Formula, Space group, System, Method, Remark, Result
Cs2Ba2SrO4, P-3m1, (0001) surface, band alignment in G0W0 (on r2SCAN's bands), -, "E_vac − E_VBM at the G0W0 level 2.76 eV; EA (G0W0, most stable surface) -0.29 eV"
trigonal InAlTeO₆ (0001), P312, -, band alignment in G0W0 (on r2SCAN's bands), about 0.7 eV less on a face of like energy, "E_vac − E_VBM at the G0W0 level 9.63 eV; EA (G0W0, most stable surface) 4.96 eV"
α-PbO2-type GeO2, Pbcn, (021) surface, band alignment in G0W0 (on r2SCAN's bands), -, "E_vac − E_VBM at the G0W0 level 10.19 eV; EA (G0W0, most stable surface) 5.47 eV"
B3 BeTe (110), -, -, band alignment in G0W0 (on r2SCAN's bands), -, "E_vac − E_VBM at the G0W0 level 6.40 eV; EA (G0W0, most stable surface) 3.17 eV"
Tm6YP3S6, P-31m, "(2-1-12) surface, against: TiO2", "G₀W₀@r2SCAN, with the vacuum from r2SCAN", 4f levels left out, E_vac − E_VBM at the G0W0 level 5.47 eV; G0W0 electron affinity 3.99 eV
tetragonal MgCdSe₂ (100), P-4m2, -, band alignment in G0W0 (on r2SCAN's bands), from the mean of two faces 0.3 eV apart, "E_vac − E_VBM at the G0W0 level 7.33 eV; EA (G0W0, most stable surface) 4.25 eV"
orthorhombic K₂GeAs₂ (010), Ibam, -, band alignment in G0W0 (on r2SCAN's bands), -, "E_vac − E_VBM at the G0W0 level 3.84 eV; EA (G0W0, most stable surface) 1.93 eV"
monoclinic TlGa₂(BO₃)₃ (010), Cc, -, band alignment in G0W0 (on r2SCAN's bands), a learned potential puts a cut that couldn't be used 0.24 J/m² lower, "E_vac − E_VBM at the G0W0 level 9.23 eV; EA (G0W0, most stable surface) 4.41 eV"